First-principles data

a parallel bilayer of WSi2N4 midway between AbBcBbA BcCaCcB and AbBcBbA CaAbAaC stacking, sites lettered from the bottom, anions in capitals, in an applied vertical field D/ε0, positive upward, atoms held fixed by r²SCAN+rVV10 (remark: not checked against measurements) -> energy relative to AbBcBbA BcCaCcB stacking at -2 V/nm 11.63 meV per unit cell, energy relative to AbBcBbA BcCaCcB stacking at -1 V/nm 12.17 meV per unit cell, energy relative to AbBcBbA BcCaCcB stacking at -0.4 V/nm 12.49 meV per unit cell, energy relative to AbBcBbA BcCaCcB stacking at 0 V/nm 12.71 meV per unit cell, energy relative to AbBcBbA BcCaCcB stacking at 0.4 V/nm 12.92 meV per unit cell, energy relative to AbBcBbA BcCaCcB stacking at 1 V/nm 13.24 meV per unit cell